Calculated properties

crystal, system, theory, remark, A_iso(¹⁷⁷Hf) [MHz], ¹⁷⁷Hf anisotropic hyperfine parameter b (A∥ = a + 2b) [MHz]
monoclinic HfO2, "(Ca_Hf + Zr_Hf) complex, charge -1, spin 1/2, about C1 symmetry, nucleus: Hf with 7 O at 2.03 to 2.34 Å, 2.04 Å from the atom with the most spin", DD-PBE0 on HSE06 geometries, this charge is never the stable one; the isotropic part lacks core polarization, -25.6, -1.02